Computed values

oxygen-vacancy–sulfur complex near the interface of an amorphous La2O3 film on amorphous SiO2, 0.5 Å from interface 1 on the amorphous La2O3 side by DFT-HSE06 (remark: one site in one model; its depth differs with its charge) => net spin moment (charge state -2) 0.00 μB, length of the S atom's shortest bond, to La (charge state -2) 2.857 Å, intrinsic atomic orbital (IAO) charge of the S atom (charge state -2) -0.62 e
interstitial O near the interface of amorphous Al2O3 on amorphous In3GaZn2O8, 1.4 Å into the amorphous Al2O3 from interface 2, bonded to 1 Al + 2 O at charge +2, bonded to 3 Al + 1 In at charge -2 by DFT-HSE06 (remark: one site in one model) => net spin moment (charge state 0) 0.00 μB, length of the O atom's shortest bond, to O (charge state 0) 1.473 Å, intrinsic atomic orbital (IAO) charge of the O atom (charge state 0) -0.47 e
near-interface O interstitial in HfO2/Ge(001), 0.5 Å into the Ge from interface 1, the upper (001) face of Ge against HfO2, bonded to 2 Ge at charge +2, bonded to 1 Ge + 1 Hf at charge -2 by DFT-HSE06 (remark: one site in one model) => net spin moment (charge state +2) 0.00 μB, length of the O atom's shortest bond, to Ge (charge state +2) 1.746 Å, intrinsic atomic orbital (IAO) charge of the O atom (charge state +2) -0.83 e
boron substituting for carbon with added hydrogen close to the interface of SiO2 with the (0001) and (000-1) faces of 4H-SiC, 6.4 Å inside 4H-SiC from interface 1, SiO2/4H-SiC on the (0001) Si face by DFT-HSE06 (remark: one site in one model) => net spin moment (charge state 0) 0.00 μB